Computed values

CrNbC₂ in P6̄m2 by MACE-MPA-0 (machine-learned potential) => enthalpy of formation 0.0 eV atom⁻¹